First-principles data

| formula | symmetry | case | theory | remark | result |
|---|---|---|---|---|---|
| SrPbCl4 | R-3m | 1 + 1 superlattice | v2-sregTM | doubtful | reciprocal of the direction-averaged inverse hole effective mass 1.101 m_0 |
| ZrMoS4 | Pm, No. 6 | - | HSE06+D3(BJ) | - | compression modulus 57 GPa |